Calculated properties

- CdCl4CuH8O4 (space group P-1, No. 2), neutral O vacancy defect (VO) (3-fold site), 36-site supercell: hybrid DFT (HSE06) (remark: doubtful) computed widest gap near the Fermi level 2.925 eV